DFT results

GaIn3PAs3 in R3m, neutral As_P, 32 atoms per supercell, pure elements as reference / PET-OMat-S (machine-learned potential) / defect formation energy: -0.14 eV
Cd4SSe2Te in Pm, neutral Te_Se (site 1 of 2), 32 atoms per supercell, pure elements as reference / DFT-LDA (remark: doubtful: it includes the strain energy of another functional's geometry) / defect formation energy: 0.21 eV
Zn2Cd2S3Se in Pmm2, neutral Vac_Cd (next to 2 S and 2 Se), 32 atoms per supercell, pure elements as reference / MACE-MPA-0+D3(BJ) (machine-learned potential) / defect formation energy: 2.53 eV
RuCuBaAs2 in I-4m2, neutral Vac_Ru, 25 atoms per supercell, pure elements as reference / RPBE (remark: doubtful: it includes the strain energy of another functional's geometry) / defect formation energy: 0.23 eV
Ga3AsSb2 in I-4m2, neutral Sb_Ga (next to 4 Sb), 30 atoms per supercell, pure elements as reference / PBEsol+D3 (remark: doubtful: it includes the strain energy of another functional's geometry) / defect formation energy: 1.94 eV
AlSb in P3m1, neutral H_i, +2.25% biaxial (0001) strain, 36-atom supercell, Sb-rich conditions / r2SCAN meta-GGA (remark: doubtful: it includes the strain energy of another functional's geometry) / defect formation energy: 1.55 eV
MoWSi4 in C2/m, neutral Mo_W, 36 atoms per supercell, pure elements as reference / PET-OMat-S (machine-learned potential) / defect formation energy: -0.48 eV
ReMoW2S8 in Pmm2, neutral Vac_W (site 1 of 2), 24 atoms per supercell, pure elements as reference / r2SCAN meta-GGA (remark: doubtful: it includes the strain energy of another functional's geometry) / defect formation energy: 6.11 eV
Al2ScN3 in Immm, neutral Vac_Al, 30 atoms per supercell, pure elements as reference / DFT-LDA (remark: doubtful: it includes the strain energy of another functional's geometry) / defect formation energy: 7.88 eV
ZrTiSi4 in Amm2, neutral Si vacancy (site 4 of 4), 30-atom cell, from the pure elements / rev-vdW-DF2 (remark: doubtful: it includes the strain energy of another functional's geometry) / defect formation energy: 1.54 eV
W4Ge3Si5 in Amm2, neutral Vac_W (next to 6 Ge and 4 Si), 24 atoms per supercell, pure elements as reference / r2SCAN+SOC (remark: doubtful: it includes the strain energy of another functional's geometry) / defect formation energy: 2.61 eV
Mo3W2N5 in P-6m2, neutral Vac_N (next to 6 Mo), 40 atoms per supercell, pure elements as reference / DFT (PBEsol) / defect formation energy: 0.63 eV